formula, case, method, remark, result
"Si(100)-(2×1) with two Cl atoms per dimer, one at each end", "C atom (in C13H17HfO; bonded to 3 H and C; one of 2 alike) of reacted Hf(MeCp)2Me(OMe) (split into C13H17ClHfO (with Cl from the slab, with no bond to the surface) and CH3 (on Si)), adsorbate coverage of 0.42 per nm²", HSE06 ΔSCF on r²SCAN+rVV10 geometries, not checked against measurements; other products may be lower, core-level C 1s binding-energy shift (relative to C bonded to 3 H and C in gaseous Hf(MeCp)2Me(OMe)) -0.59 eV
α-cristobalite SiO2(101) with 4.9 Q³ silanols/nm², "C atom (in C3H9O4Si; bonded to 2 H, O and C) of the adsorbed product of the step O-SiHMe(OEt)* + O3 → O-SiH(OEt)(OOOMe)* (earlier: SiHMe(OEt)2 binds at O-H and loses OEt as EtOH), adsorbate coverage of 0.61 per nm²", PBEsol ΔSCF on r²SCAN+rVV10 geometries, not checked against measurements; the product may have lower forms, "core-level C 1s binding-energy shift (relative to C bonded to 2 H, O and C in gaseous SiHMe(OEt)2) 0.12 eV"
am-Al2O3 with a surface OH concentration of 7.2 per nm², "C atom (bonded to 3 H and C; one of 4 alike) of intact adsorbed Si(OEt)4, adsorbate coverage of 0.45 per nm²", PBEsol ΔSCF on r²SCAN+rVV10 geometries, "not checked against measurements; one small patch, and a learned potential made the glass; the surface is metastable, as it has a lower form", core-level C 1s binding-energy shift (relative to C bonded to 3 H and C in gaseous Si(OEt)4) 0.02 eV
"aminated monoclinic HfO2(001), with 3.8 bridging NH2 and 3.8 bridging OH per nm²", "C atom (in C5H7O2; bonded to 3 H and C; one of 2 alike) of reacted acetylacetone (enol) (split into C5H7O2 (on Hf) and H (on N)), coverage 0.95 per nm²", r²SCAN ΔSCF on r²SCAN+rVV10 geometries, "not checked against measurements; the surface is metastable, as it has a lower form; other products may be lower", "core-level C 1s binding-energy shift (relative to C bonded to 3 H and C in gaseous Hacac, a mean over 2 such atoms) -1.01 eV; initial-state part of the C 1s shift (relative to C bonded to 3 H and C in gaseous Hacac, a mean over 2 such atoms) 0.26 eV; final-state (screening) part of the C 1s shift (relative to C bonded to 3 H and C in gaseous Hacac, a mean over 2 such atoms) -1.27 eV"